{"compound": "HfMnPd14", "space_group": "P4/mmm", "system": "neutral palladium vacancy (V_Pd) (site 2 of 5), calculated in a cell of 32 atoms", "method": "SOGGA", "density of states within about 0.4 eV of the Fermi energy [states/eV per atom]": 1.085, "degree of spin polarisation around E_F [%]": -0.20, "total magnetization of the cell [Bohr magnetons]": 9.591, "largest atomic spin magnetic moment [Bohr magnetons]": 3.802}
{"compound": "ZrWO4", "space_group": "I41/amd", "method": "r2SCAN-L", "density of states within about 0.4 eV of the Fermi energy [states/eV per atom]": 0.675}
{"compound": "RhAu2Bi4", "space_group": "C2/m", "system": "neutral Bi vacancy (site 1 of 3), 28-atom cell", "method": "r²SCAN", "density of states within about 0.4 eV of the Fermi energy [states/eV per atom]": 0.503}
{"compound": "4H-NbSe2", "space_group": "P-6m2", "system": "rhodium incorporated on the niobium sublattice (Rh_Nb) (site 2 of 3), 1 of 12 replaced", "method": "DFT-LDA", "density of states within about 0.4 eV of the Fermi energy [states/eV per atom]": 0.663}
{"compound": "Sc3RhPd2Ga3", "space_group": "P-62m", "system": "neutral hydrogen interstitial defect (H_i), calculated in a cell of 27 atoms", "method": "SG4", "density of states within about 0.4 eV of the Fermi energy [states/eV per atom]": 0.632}
{"compound": "Pt4Cu2Al9", "space_group": "P3m1", "system": "neutral Pt vacancy (site 3 of 4), 45-atom cell", "method": "HSE", "density of states within about 0.4 eV of the Fermi energy [states/eV per atom]": 0.180}
{"compound": "Ba3Ru2O7", "space_group": "I4/mmm", "system": "chlorine incorporated on the oxygen sublattice (Cl_O) (site 2 of 3), 14.3% Cl doping", "method": "rVV10", "density of states within about 0.4 eV of the Fermi energy [states/eV per atom]": 0.486, "degree of spin polarisation around E_F [%]": -31.52, "total magnetization of the cell [Bohr magnetons]": 3.221, "largest atomic spin magnetic moment [Bohr magnetons]": 1.505}
{"compound": "Mn4VFeGe2N2", "space_group": "I422", "method": "r²SCAN", "remark": "doubtful", "density of states within about 0.4 eV of the Fermi energy [states/eV per atom]": 0.602, "degree of spin polarisation around E_F [%]": -39.28, "largest atomic spin magnetic moment [Bohr magnetons]": 3.086}
{"compound": "Zr3NiCu2Al3", "space_group": "P31m", "method": "OFR2", "density of states within about 0.4 eV of the Fermi energy [states/eV per atom]": 0.567}
{"compound": "Sc6Zn2Cd3Si", "space_group": "Amm2", "method": "r²SCAN", "density of states within about 0.4 eV of the Fermi energy [states/eV per atom]": 0.696, "ΔE_mix vs. Cmmm Sc6Zn5Si and Cmmm Sc6Cd5Si [meV atom⁻¹]": 19.45}
{"compound": "Ta2Nb3CN4", "space_group": "P-6m2", "method": "DFT-LDA", "density of states within about 0.4 eV of the Fermi energy [states/eV per atom]": 0.321}
{"compound": "orthorhombic La2CuO4", "system": "scandium incorporated on the lanthanum sublattice (Sc_La), 1 of 8 replaced", "method": "HSE", "density of states within about 0.4 eV of the Fermi energy [states/eV per atom]": 0.115}
{"compound": "Ba2Zn7In", "space_group": "C222", "system": "La substituting for Ba, 1 in 6", "method": "SG4", "density of states within about 0.4 eV of the Fermi energy [states/eV per atom]": 0.603}
{"compound": "NbCr2Pd9", "space_group": "P4/mmm", "system": "neutral palladium-on-niobium antisite (Pd_Nb), calculated in a cell of 48 atoms", "method": "EV93", "density of states within about 0.4 eV of the Fermi energy [states/eV per atom]": 1.033, "degree of spin polarisation around E_F [%]": 40.80, "total magnetization of the cell [Bohr magnetons]": 24.21, "largest atomic spin magnetic moment [Bohr magnetons]": 3.203}
{"compound": "BaCaZnIn", "space_group": "F-43m", "system": "hafnium incorporated on the calcium sublattice (Hf_Ca), 1 of 8 replaced", "method": "TM", "remark": "doubtful", "density of states within about 0.4 eV of the Fermi energy [states/eV per atom]": 0.707}
{"compound": "TiMo3S2Se6", "space_group": "Cm", "system": "chlorine incorporated on the sulfur sublattice (Cl_S) (next to 1 Mo and 2 Ti), 1 of 4 replaced", "method": "SCAN+rVV10", "density of states within about 0.4 eV of the Fermi energy [states/eV per atom]": 0.247}
{"compound": "RuNi4", "space_group": "I4/m", "system": "neutral nickel vacancy (V_Ni), calculated in a cell of 30 atoms", "method": "optB88-vdW", "density of states within about 0.4 eV of the Fermi energy [states/eV per atom]": 1.626}
{"compound": "pyrite IrO2", "system": "selenium incorporated on the iridium sublattice (Se_Ir), 6.25% Se doping", "method": "r²SCAN", "density of states within about 0.4 eV of the Fermi energy [states/eV per atom]": 0.568}
{"compound": "Mg4LaCePtCu", "space_group": "Amm2", "method": "DFT-LDA", "density of states within about 0.4 eV of the Fermi energy [states/eV per atom]": 1.607, "degree of spin polarisation around E_F [%]": 35.60, "largest atomic spin magnetic moment [Bohr magnetons]": 0.566, "ΔE_mix vs. Amm2 Mg4La2PtCu and Amm2 Mg4Ce2PtCu [meV atom⁻¹]": -3.715}
{"compound": "Ba2Ag3Al4Sn", "space_group": "C222", "system": "Ge substituting for Al (site 3 of 3), 1 in 12", "method": "r²SCAN", "density of states within about 0.4 eV of the Fermi energy [states/eV per atom]": 0.469}
{"compound": "Zr6CN2", "space_group": "P-31m", "system": "neutral carbon self-interstitial (C_i), calculated in a cell of 27 atoms", "method": "DFT-LDA", "density of states within about 0.4 eV of the Fermi energy [states/eV per atom]": 0.678}
{"compound": "Pt2Cu5Ge", "space_group": "Pbam", "system": "palladium incorporated on the platinum sublattice (Pd_Pt), 1 of 8 replaced", "method": "r2SCAN+SOC", "density of states within about 0.4 eV of the Fermi energy [states/eV per atom]": 0.314}
{"compound": "Y8GaSe4S3", "space_group": "R-3m", "system": "iodine incorporated on the selenium sublattice (I_Se) (site 2 of 2), 1 of 8 replaced", "method": "GGA-PBEsol", "density of states within about 0.4 eV of the Fermi energy [states/eV per atom]": 0.378}
{"compound": "ZrRuPdGa", "space_group": "I-4m2", "system": "neutral ruthenium vacancy (V_Ru), calculated in a cell of 32 atoms", "method": "HSE", "density of states within about 0.4 eV of the Fermi energy [states/eV per atom]": 0.307}